We ran r²SCAN on PBEsol geometries on randomly located silicon vacancy defects (V_Si) in cubic RhSi (space group P2_13) (6.2 per 100 lattice sites, or 12% of the Si sites) and found that its rough proportion of the projected density of states (PDOS) at the Fermi energy due to silicon is 10 % and its rough proportion of the projected density of states (PDOS) at the Fermi energy due to rhodium is 90 %. When gaseous Si(CH2Ph)Cl3⁺ (doublet, cation of: (benzyl)trichlorosilane) is calculated with ωB97X-D3(BJ), the lowest Hirshfeld atomic spin density among the Cl atoms is 0.01 and the maximum Hirshfeld spin population ρs(Cl) is 0.02. When the breaking of the Si-Ge bond in a cluster model of SiGe, SiH2(OH)-Ge(SiH3)3, on reaction with HF in the aqueous phase (3 further explicit waters, etchant at 1 mol/L, an alternative to the lowest path found, associative path) is calculated with LC-ωPBE-D3(BJ)/SMD//B3LYP-D4 (remark: this method missed its lab check; the vibrations don't confirm a saddle; ωB97M-V's barriers for Ge and SiGe are far above those from measured etch rates), the activation free energy at 25 °C (largest rise from the reactants or any earlier minimum) is 65.5 kJ/mol. When an O vacancy with added H near the interface of amorphous HfO2 on amorphous In2O3 (2.0 Å into the amorphous HfO2 from interface 1) is calculated with HSE06 (remark: one site in one model; a lower structure may be missing; the passivant doesn't stay bonded at the defect; not checked against measurements), the H binding energy relative to interstitial H 5.4 Å into a-HfO2, positive if bound, EF at the VBM of a-In2O3 is 0.70 eV and the binding energy relative to interstitial H 5.4 Å into amorphous HfO2, bound positive, Fermi level at the amorphous In2O3 conduction band edge is 0.70 eV. We ran PBEsol ΔSCF on r²SCAN+rVV10 geometries on a Si atom (in Cl5Si2; bonded to 3 Cl and Si) of reacted Si2Cl6 (split into Cl5Si2 (on O) and Cl (with no bond to the surface)) on am-HfO2 with a surface OH concentration of 6.7 per nm² (coverage 0.84 per nm²) (remark: not checked against measurements; one small patch, and a learned potential made the glass; other products may be lower) and found that its ΔBE(Si 2p3/2) vs. Si bonded to 3 Cl and Si in Si2Cl6(g) is -1.79 eV. We ran r2SCAN on an In atom (bonded to 5 O; 3.24 Å from the defect) at an O vacancy (charge +2; the missing O was bonded to 2 In and 1 Zn; nearest metals In at 1.9 Å, Zn at 2.0 Å, In at 2.2 Å, In at 3.0 Å and In at 3.2 Å) in amorphous In-Zn mixed oxide with a molar In-to-Zn ratio of 5:1 (remark: such values missed their lab check, which had only other elements; a learned potential made the glass; the structure isn't a minimum in HSE06) and found that its QCC C_Q for In-115 is 204 MHz and its quadrupole asymmetry parameter η is 0.78. When wz-AlN:B (8.33 at.% of cations) with B in unbroken [0001] columns (stress-free, Al44B4N48 cell) is calculated with PBEsol (remark: the same calculation in r2SCAN+rVV10 missed its lab check), the ordinary component of the high-frequency dielectric tensor, E ⊥ c is 4.62 and the out-of-plane optical dielectric constant (parallel to c) is 4.84. We ran r²SCAN+rVV10 on the band of the symmetric C-H stretch of CH2 bonded to two C (mixed with the symmetric C-H stretch of CH3 bonded to C; one mode per cell) at the reacting site after the step N-H* + Si(nPr)Cl3 → N-Si(nPr)Cl2* + HCl on β-phase Si3N4 (0001) surface with areal densities of 6.0 NH2/nm² and 6.0 NH/nm² (1.5 nm² cell) (remark: such values missed their lab check in r2SCAN+rVV10; the product may have lower forms) and found that its vibrational frequency in the harmonic approximation is 3009 1/cm, its anharmonicity-corrected wavenumber (Morse model) is 2878 1/cm and its harmonic frequency of the deuterated isotopologue (D replacing H) is 2192 1/cm. When the gas-phase dissociative electron attachment e⁻ + NbCl4(NHMe) → NbCl3(NHMe) + Cl⁻ is calculated with r²SCAN-D4//ωB97X-D3(BJ) (remark: not checked against measurements), the thermochemical threshold Eth(0 K) is -0.34 eV. When wurtzite Al0.75Sc0.25N with Gd on 16.7% of the cation sites (stress-free, one quasi-random Al28Sc12Gd8N48 cell, single domain) is calculated with HSE06 (remark: the same calculation in r2SCAN+rVV10 missed its lab check), the piezoelectric strain coefficient d33 is 22.9 pm/V, the piezoelectric strain coefficient d31 is -9.0 pm/V, the piezoelectric strain coefficient d15 is -3.6 pm/V and the d33,f (clamped film, along c) is 11.67 pm/V. We ran HSE06 on oxygen interstitial close to the amorphous HfO2/amorphous In3GaZn2O8 interface (0.4 Å into the amorphous In3GaZn2O8 from interface 1, bonded to 1 Hf + 1 O + 2 Zn at charge 0, bonded to 2 In + 2 Zn at charge -2) (remark: one site in one model; the glass itself may hold the carrier; not converged with the cell's size; this method missed its lab check; includes rebonding) and found that its offset ΔQ of the potential energy minima in the configuration coordinate diagram, 0/-2 is 18.2 amu^½ Å. We ran PBEsol on HSE06 geometries on a vacancy of Ge next to a vacancy of Ge in diamond-cubic Ge (space group Fd-3m) (at the measured lattice, charge -3, spin 1/2, about C1 symmetry, nucleus: Ge with 4 Ge at 2.45 to 2.52 Å, 2.52 Å from the atom with the most spin) (remark: probably depends on the cell's size; sensitive to the k-mesh) and found that its net spin within the atom's Voronoi cell is 0.025 electrons. When an isolated pair of neutral Xe and W atoms (lowest electronic state found, relative to the separate atoms) is calculated with scalar-relativistic r²SCAN (remark: not checked against measurements), the interatomic potential at 0.9 Å is 498.0 eV, the interatomic potential at 1 Å is 321.1 eV and the interatomic potential at 1.1 Å is 210.9 eV. When CHNH2* → NH2* + CH* over the Si-terminated (011) facet of PtSi (b < a < c) is calculated with rev-vdW-DF2, the C-N separation at the saddle point for the dissociating bond is 2.24 Å, the absolute value of the transition-state imaginary frequency, frozen slab is 326 1/cm, the net charge on the adsorbate at the saddle point (Bader partitioning) is -1.27 e and the zero-point energy contribution to the forward activation barrier is -0.09 eV. We ran B2GP-PLYP-D3(BJ)//ωB97X-D3(BJ) on the gas-phase dissociative ionization e⁻ + Ga(NEt2)3 → Ga(NEt2)2⁺ + NEt2 + 2 e⁻ (remark: not checked against measurements) and found that its thermochemical threshold Eth(0 K) is 8.79 eV. When the band of the O-H stretch of weakly hydrogen-bonded OH bonded to two Zr (one mode per cell) at the reacting site after the step O-H* + HfCl4 → O-HfCl3* + HCl on hydroxylated monoclinic ZrO2(-111), with 4.5 bridging OH per nm² (1.3 nm² cell) is calculated with PBEsol (remark: such values missed their lab check in r2SCAN+rVV10; the product may have lower forms), the vibrational frequency in the harmonic approximation is 3483 1/cm.